Computed values

Crystal; Symmetry; Method; DOS near EF (about ±0.4 eV) [states/eV per atom]
Ti4Ta2CoNi; P4/mmm; mBEEF; 0.981